When monoclinic Ga5Au2Mg4 (P2/m, #10) is calculated with r2SCAN, the Au 5d projected DOS at the Fermi level (states/eV per Au atom) is 0.052, the Ga 4s projected DOS at the Fermi level (states/eV per Ga atom) is 0.089 and the Ga 4p projected DOS at the Fermi level (states/eV per Ga atom) is 0.39.